Computed values

[r2SCAN+rVV10] C13H19ClO3 [P-1]: avg. Bader charge (C) = 0.20 e, avg. Bader charge (H) = 0.07 e, avg. Bader charge (O) = -1.19 e, avg. Bader charge (Cl) = -0.33 e
[r2SCAN meta-GGA] Mn3Fe intermetallic [Immm]: ρλ figure of merit along the worst transport axis = 20.4 ×10⁻¹⁶ Ω m²
[r2SCAN+rVV10] C15H13FN2O [P2_1]: computed direct band gap = 3.59 eV
[r2SCAN meta-GGA] Nb2Pd6Pt [C2/m]: spectral position of the reflectivity minimum = 440 nm, reflectance at the local minimum of the reflection spectrum = 57 %